According to r2SCAN+rVV10, the reaction O-H* + Si2Cl6 → O-SiCl3* + SiHCl3 on amorphous SiO2 with 4.1 OH per nm² (1.45 nm² cell) (remark: one patch of a glass that a learned potential made; the slab has a lower form) has a Bader partial charge on the reacting O atom in the transition-state structure of -1.57 e and a Bader partial charge on the reacting H atom in the transition-state structure of 0.54 e.

At the ωB97M-V/C-PCM//B3LYP-D4 level, hydrolytic cleavage of the germanium–oxygen bond of the GeO2 model compound Ge(OGeH3)(OH)2-OGeH3 by H2O in an aqueous medium (neat H₂O, associative path, 3 added explicit H₂O) (remark: this method missed its lab check; in ωB97M-V/SMD it lies below a neighboring minimum, so is no barrier from that side) shows a free energy of the Ge–O bond-forming transition state TS1 relative to the isolated reactants at 25 °C of 33.1 kJ mol⁻¹, a Gibbs free energy of TS2 (2 H transfers) relative to the separated reactants at 25 °C of 63.4 kJ mol⁻¹ and a Gibbs energy ΔG of transition state 3 (hydrogen transfer step) with respect to infinitely separated reactants at 25 °C of 55.3 kJ mol⁻¹.

According to r2SCAN+rVV10, tetragonal (P42/nmc) Hf0.25Zr0.75O2 with Ge on 3.12% of the cation sites (stress-free, one quasi-random Zr24Hf7GeO64 cell) has a Bader charge of Ge (average) of 2.49 e, a Bader charge of Zr (average) of 2.70 e, a Bader charge of Hf (average) of 2.74 e and a Bader charge of O (average) of -1.35 e.

According to PBEsol + Boltzmann transport with a constant mean free path, Ni3Ti-type Pd3Hf (r2SCAN lattice parameters and atomic positions) (remark: not checked against measurements) has a [ρ(B) − ρ(0)]/ρ(0) (orbital, B ⊥ J, mean of three axes, Bλ = 100 T nm) of 0.82 %, a [ρ(B) − ρ(0)]/ρ(0) (orbital, B ⊥ J, mean of three axes, Bλ = 1000 T nm) of 39 %, a longitudinal orbital magnetoresistance Δρ/ρ at Bℓ = 100 T nm, averaged over three axes of 0.13 % and a longitudinal orbital magnetoresistance Δρ/ρ at Bℓ = 1000 T nm, averaged over three axes of 3.2 %.

At the r2SCAN-D4/SMD//B3LYP-D4 with 12 explicit outer waters level, the conversion of aqueous [Zn(H2O)6]²⁺ to [Zn(C7H6N2)(OH)(H2O)2]⁺ with uptake of one C7H5N2⁻ and loss of 3 H2O (ligand, in any protonation state: benzimidazole) (remark: the same calculation in ωB97M-V/SMD missed its lab check; the method's mean absolute error on like measurements is 1.9 log units) shows a binding constant expressed as log10 K at 25 °C of 9.6.

According to rev-vdW-DF2, Hf in place of one Co atom 0.7 Å below the Si-terminated CoSi2(111) surface has a vertical position of Hf above the clean surface's outermost atoms of -0.07 Å, a distance of Hf from the ideal lattice position of 0.61 Å, a shortest Hf–Si distance of 2.65 Å, a net charge on hafnium (Bader partitioning) of 1.29 e and a largest atomic displacement in the host lattice of 0.66 Å.

At the r2SCAN+rVV10 level, wurtzite GaN with Be on 12.5% of the cation sites and compensating vacancies on 4.17% of the N sites (zero pressure, one Ga42Be6N46 SQS, single-domain state) shows a clamped-ion contribution to the piezoelectric constant e33 of -0.76 C/m², an internal-strain term of e33 of 1.50 C/m² and a clamped-ion elastic stiffness C33 of 442 GPa.

At the rev-vdW-DF2 level, an ordered monolayer of the phosphonic acid C12H27O3P (R-PO(OH)2 → RPO3H* + ½ H2, R = dodecyl) on bare (110)-oriented tantalum surface (packing density 4.35 molecules/nm², 1 per supercell) (remark: this kind of calculation missed its lab check) shows a height of the monolayer's topmost atom above that of the uncoated surface, excluding hydrogen atoms of 15.5 Å.

At the PBE0-D3(BJ)/SMD//B3LYP-D4 with no outer waters and a literature proton hydration energy level, the dissociation of aqueous [Co(C2H6O7P2)(H2O)4] into H⁺ and [Co(C2H5O7P2)(H2O)4]⁻ (ligand, in any protonation state: 1-hydroxyethane-1,1-diphosphonate) (remark: the same calculation in ωB97M-V/SMD missed its lab check; the method's mean absolute error on like measurements is 4.1 log units) shows a pK_a at 25 °C of 6.5.

At the r2SCAN ΔSCF on HSE06 geometries level, a Zn atom (bonded to 5 O at 2.00 to 2.28 Å; 3.8 Å into the amorphous InGaZnO4 from the interface) in a stack of non-crystalline HfO2 layer over a non-crystalline InGaZnO4 underlayer (remark: atoms' shifts narrowly missed their lab check; one small model of the interface) shows a zinc 2p binding energy minus its average over the interior of the amorphous InGaZnO4 layer of 0.16 eV.

At the PBE0-D3(BJ) on r2SCAN+rVV10 geometries level, one CO2 molecule in vitreous Si4O5N2 (remark: not checked against measurements; a learned potential made the glass; for the intact gas, which may also react with the glass) shows a median permeation activation energy EP (5 cells, maximum along the most favorable pathway through the glass, measured from the free gas) of 1.58 eV and a median percolation barrier for diffusion through 5 glass cells, each measured from its deepest site of 2.03 eV.

According to HSE06 (partly with r2SCAN force constants) + T-matrix and Boltzmann transport, the O vacancy in alpha-Al2O3 (neutral defects at 1e20 cm⁻³) (remark: the same calculation in r2SCAN missed its lab check; a lower structure may have been missed; this charge state may not be the stable one) has a mean phonon-defect scattering rate τ⁻¹ at a frequency of 2 THz of 0.26 ns⁻¹, a mean phonon-defect scattering rate τ⁻¹ at a frequency of 3 THz of 1.3 ns⁻¹, a mean phonon-defect scattering rate τ⁻¹ at a frequency of 4 THz of 5.0 ns⁻¹, a mean phonon-defect scattering rate τ⁻¹ at a frequency of 6 THz of 85 ns⁻¹, a mean phonon-defect scattering rate τ⁻¹ at a frequency of 8 THz of 78 ns⁻¹ and a mean phonon-defect scattering rate τ⁻¹ at a frequency of 12 THz of 70 ns⁻¹.

According to binary-encounter-Bethe (BEB) theory on Hartree-Fock orbitals with an ωB97M-V threshold, gaseous SiCpCl3 (name: trichloro(cyclopentadienyl)silane) (remark: not checked against measurements) has an electron-impact TICS at 10 eV of 0.244 Å², an electron-impact TICS at 12 eV of 0.742 Å², an electron-impact TICS at 15 eV of 2.59 Å², an electron-impact TICS at 20 eV of 7.41 Å², an electron-impact TICS at 30 eV of 14.5 Å² and an electron-impact TICS at 50 eV of 20.5 Å².

At the PBEsol ΔSCF on r2SCAN+rVV10 geometries level, a C atom (bonded to 3 H and C) of intact adsorbed Pt(MeCp)Me3 on bare (0001)-oriented ruthenium surface (coverage = 0.99/nm2) (remark: its lab check passed, but had no case like this; partly dissociated, with a bond stretched by over 18%; at best metastable, as a reacted form is lower) shows a C 1s core-level binding energy relative to EF (calibrated against one experimental peak) of 284.91 eV.

According to HSE06 on r2SCAN geometries, an In atom (bonded to 5 O; 2.88 Å from the defect) at interstitial H (charge -1; as a hydroxyl; nearest metals Ga at 2.4 Å, Ga at 2.5 Å, Zn at 2.6 Å, Zn at 2.7 Å and In at 2.8 Å) in In-Ga-Zn oxide (amorphous, 1:3:2 metal atomic ratio) (remark: such values missed their lab check, which had only other elements; a learned potential made the glass; metals trap two of the electrons, and in HSE06 such forms are almost never as stable as charge +1) has a ¹¹⁵In nuclear quadrupole coupling constant (C_Q) of 88 MHz.

According to DD-PBE0 on HSE06 geometries, Pt on Si's site next to interstitial F in diamond cubic Si in Fd-3m (charge 0, spin 1/2, about Cs symmetry, nucleus: Si with 4 Si at 2.33 to 2.36 Å, 3.86 Å from the atom with the most spin, mean of 2 alike) (remark: sensitive to the k-mesh) has a spin density integrated over the atom's Voronoi cell of 0.023 electrons.

At the r²SCAN level, an O atom (bonded to 1 In, 1 Ga and 1 Zn; 3.23 Å from the defect) at an O vacancy holding one H (charge +1; as H on metal; the missing O was bonded to 2 Ga and 1 Zn; nearest metals Zn at 1.9 Å, Ga at 1.9 Å, Ga at 1.9 Å, Ga at 3.2 Å and Ga at 3.4 Å) in amorphous In-Ga-Zn oxide (In:Ga:Zn = 1:1:4) (remark: not checked against measurements; a learned potential made the glass; without the cell's charged background, about 0.2 eV higher per unit of positive charge; with the core hole its sign may differ) shows an O 1s binding energy shift in the initial-state approximation, relative to the O mean in the pristine film of -0.25 eV and a defect-induced initial-state shift in the O 1s binding energy of the same atom of 0.05 eV.

At the r2SCAN+rVV10 level, the reaction Si-N + H2 → Si-H + H-N of one molecule with one Si-N bond in amorphous Si3N4 (at one 1.74 Å bond picked as typical, with the attacked Si bonded to 4 N, and the leaving N to 3 Si at angles of 93° and 145° to the bond, in the product) (remark: a learned potential made the glass; the attacked bond doesn't fully break) shows a Bader charge on Si at the site of attack of 3.00 e, a Bader charge on the leaving N atom of -2.04 e, an AIM charge on the attacking hydrogen atom from the reactant molecule of -0.70 e and a transferred-H Bader charge of 0.47 e.

According to r²SCAN, Hf-doped InGaZnO4 (R3m, 6.25% of Zn sites, 7.7×10²⁰ cm⁻³) (crystal with separate Ga and Zn layers, neutral dopants in a periodic supercell, undoped r2SCAN lattice parameters, without SOC) (remark: not checked against measurements) has a valence-band shift ΔEv relative to the undoped crystal, aligned at the host cores of -0.078 eV, a retained spectral weight at the valence band maximum (VBM) of 80 %, a Hf character at the top of the valence band of 0.1 %, a CBM shift upon doping, with host-core alignment of -0.043 eV, a band-unfolding weight of the CBM state of 99 % and a Hf share of the CB edge of 0.6 %.

At the PBE0-D3(BJ) on r2SCAN+rVV10 geometries level, the reaction Si-O + HF → Si-F + H-O of one molecule with one Si-O bond in phosphosilicate glass with one P to eight Si (modelled as Si32P4O74) (at one 1.6 Å bond picked as typical, with the attacked Si bonded to 4 O, and the leaving O to 2 Si at an angle of 156° to the bond) (remark: not checked against measurements; the glass is a bond-switching model) shows an initial-state energy (molecule next to the bond) referenced to the free gas and the bare glass of -0.43 eV.

According to HSE, nitrogen incorporated in place of oxygen in an amorphous In-Zn-O network (In-to-Zn ratio of 1 to 5) (O site whose first shell was Zn (1.90, 1.91, 1.92 Å) and In (2.30 Å), electron chemical potential at the CBM, atomic chemical potentials set by ½N2 and ½O2) (remark: a learned potential made the glass; not checked against measurements, and a related check on crystals missed; one site in one model; may include the glass's own relaxation) has an E^f (q = +1) of 5.73 eV and an E^f (q = -1) of 3.98 eV.

At the PBEsol ΔSCF on r2SCAN+rVV10 geometries level, a Mo atom (bonded to 6 F, and to N of the surface) of intact adsorbed MoF6 on bare (100) face of TiN (coverage = 0.86/nm2) (remark: its lab check passed, but had no case like this; its calibration, in a metal, may not carry over; less sure for a transition metal in a compound) shows a Mo 3d5/2 core-level binding energy relative to EF (calibrated against one experimental peak) of 230.08 eV.

According to r2SCAN ΔSCF on r2SCAN+rVV10 geometries, a surface Ru atom (bonded to 6 Al and 4 Ru, and to Cl of the adsorbate; level with the adsorbate-free surface's top heavy atom; one of 2 alike) beside reacted MoCl5 (split into Cl4Mo (on Al and Ru) and Cl (on Al and Ru)) on bare (110) face of RuAl (coverage = 1.00/nm2) (remark: its lab check passed, but had no case like this; its calibration, in a metal, may not carry over; other products may be lower) has a Ru 3d5/2 core-level binding energy relative to EF (calibrated against one experimental peak) of 278.60 eV.

According to HSE06 on r2SCAN+rVV10 geometries, P21/c ZrO2 with 6.25% of the cations replaced by Ge (lattice-matched to the polar phase's (001) plane under -3% biaxial strain, own minimum-energy orientation, cation disorder from a single Zr30Ge2O64 SQS) (remark: not checked against measurements) has a theoretical bandgap energy (counting any defect levels) of 5.0 eV.

According to rev-vdW-DF2, Mo(C6H6)_ads → Mo_ads + C6H6_ads on molybdenum (111) (remark: the saddle has no imaginary mode on a rigid slab; an earlier saddle may be higher) has a TS Mo···C distance (bond cleavage) of 2.78 Å, a net charge on the adsorbate at the saddle point (Bader partitioning) of -1.14 e and a zero-point vibrational energy correction to the forward reaction barrier of -0.16 eV.

At the harmonic transition-state theory on r2SCAN+rVV10//rev-vdW-DF2 level, hydrogen loss from adsorbed CH2NH (CH2NH* → CHNH* + H*) on the Si/Ti-terminated C54-TiSi2(131) slab with bulk axes a < b < c (remark: the same calculation in rev-vdW-DF2 missed its lab check on barriers) shows a log10 of the forward rate coefficient in s⁻¹ at 200 °C of 7.5, a log10 of the forward rate coefficient in s⁻¹ at 300 °C of 8.6, a log10 of the forward rate coefficient in s⁻¹ at 400 °C of 9.3, a lg(k_rev/s⁻¹) at 300 °C, site-normalised, unit coverages of 9.0 and a log10 of the fraction of gas-phase collisions with the surface that lead to reaction at 300 °C of 0.0.

At the a collision-limit estimate on CCSD(T)//PBE0-D3(BJ) level, the gas-phase reaction HfCpF3 → HfCpF2 + F (remark: not checked against measurements) shows an upper bound on log10(k∞/s⁻¹) at 200 °C of -53.9, an upper bound on log10(k∞/s⁻¹) at 300 °C of -41.3 and an upper bound on log10(k∞/s⁻¹) at 400 °C of -32.4.

At the GGA-PBEsol level, B2 GaRu in Pm-3m (remark: not checked against measurements) shows a spin-summed Fermi surface area of 53.7 Å⁻², a Fermi velocity averaged over the Fermi surface of 6.63 ×10⁵ m/s and a g(EF), electronic density of states per atom at the Fermi level of 0.906 states/(eV atom).

At the HSE06 on r2SCAN geometries level, a Ga atom (with a share of the trapped electrons; neighbours O at 1.84, 1.90 and 1.90 Å; nearest metal Ga at 2.34 Å; 2.94 Å from the defect) at interstitial H (charge -1; as a hydroxyl; nearest metals Ga at 2.4 Å, Zn at 2.5 Å, Zn at 2.6 Å, Zn at 2.7 Å and Ga at 2.9 Å) in In-Ga-Zn oxide (amorphous, 1:3:6 metal atomic ratio) (remark: such values missed their lab check; a learned potential made the glass; metals trap two of the electrons, and in HSE06 such forms are almost never as stable as charge +1; includes a lasting rearrangement of the glass) shows a ⁷¹Ga C_Q of -25.6 MHz and a quadrupolar asymmetry parameter ηQ of 0.37.

At the rev-vdW-DF2 level, CH2C(O)CHO on Cu(111) shows a net Bader charge of the adsorbate of -0.66 e, a work function change upon adsorption at one adsorbate per 0.9 nm² of -1.00 eV and an upper end of the adsorbate's harmonic vibrational spectrum of 3166 cm-1.

According to HSE06 on r2SCAN geometries, an O atom (of a hydroxyl; neighbours In at 2.27 Å (which has 6 O), In at 2.27 Å (5 O), In at 2.40 Å (5 O); H at 0.987 Å; 0.99 Å from the defect) at an O vacancy holding two H (charge +2; as one H on metal and a hydroxyl; the missing O was bonded to 3 In; nearest metals In at 1.9 Å, In at 2.1 Å, In at 2.3 Å, In at 3.1 Å and Ga at 3.3 Å) in In-Ga-Zn oxide (amorphous, 2:1:1 metal atomic ratio) (remark: such values missed their lab check; a learned potential made the glass; the sign means little, as η is near 1) has a ¹⁷O NMR quadrupolar coupling parameter C_Q of -4.78 MHz and a quadrupolar asymmetry parameter ηQ of 0.94.

At the r2SCAN+rVV10 level, gallium- and yttrium-codoped wurtzite AlN, with 16.7% and 16.7% of cation sites occupied, respectively (σ = 0, single SQS configuration, Al32Ga8Y8N48) shows a mean in-plane Born effective charge of Al (plane normal to c) of 2.59 e, a Z*33(Al), mean, with axis 3 along c of 2.70 e, a mean in-plane Born effective charge of Ga (plane normal to c) of 2.60 e, a Z*33(Ga), mean, with axis 3 along c of 2.75 e, a mean in-plane Born effective charge of Y (plane normal to c) of 3.22 e and a Z*33(Y), mean, with axis 3 along c of 3.36 e.